Task: estimate the HSE06 ΔSCF on r²SCAN+rVV10 geometries result for a surface O atom (bonded to H and Si, and to Ta of the adsorbate; donating an H bond to O; 0.1 Å below the adsorbate-free surface's top heavy atom) beside the adsorbed product of the step O-TaCl4* + NH3 → O-TaCl3(NH2)* + HCl (earlier: TaCl5 binds at O-H and loses Cl as HCl) on silanol-terminated SiO2 (α-cristobalite, (101) face) with 4.9 single ≡Si–OH sites per nm² (adsorbed at a surface density of 0.61 × 10¹⁴ per cm²) (remark: its lab check passed, but had no case like this; the product may have lower forms).
Answer: BE(O 1s) relative to E_vac of the surface prior to adsorption (single-line experimental calibration) 539.23 eV and XPS chemical shift of O 1s from the substrate component 1.27 eV

Task: estimate the HSE06 ΔSCF on r²SCAN+rVV10 geometries result for a surface O atom (bonded to 3 Hf, and to B of the adsorbate; 2.7 Å below the adsorbate-free surface's top heavy atom) beside intact adsorbed BF3 on amorphous HfO2 with 6.7 F atoms/nm² (adsorbed at a surface density of 0.84 × 10¹⁴ per cm²) (remark: its lab check passed, but had no case like this; one small patch, and a learned potential made the glass; the surface is metastable, as it has a lower form).
Answer: BE(O 1s) relative to E_vac of the surface prior to adsorption (single-line experimental calibration) 537.26 eV and XPS chemical shift of O 1s from the substrate component 1.64 eV